ordered Hf$_{0.5}$Ti$_{0.5}$C in R-3m, rhombohedral, -1.5% (0001) biaxial strain by r²SCAN → lattice constant a 3.134 Å, lattice constant c 15.64 Å, density 9.379 g/cm³, mean distance to the nearest neighbour 2.212 Å, shortest distance from Hf to its first shell of neighbours 2.266 Å, longest distance from Hf to its first shell of neighbours 2.266 Å
ordered Sn$_{0.125}$Si$_{0.875}$C in Pm, monoclinic by PBE → lattice constant a 5.471 Å, lattice constant b 3.152 Å, lattice constant c 10.36 Å, density 3.826 g/cm³, mean distance to the nearest neighbour 1.904 Å, β of the conventional cell 90.00 °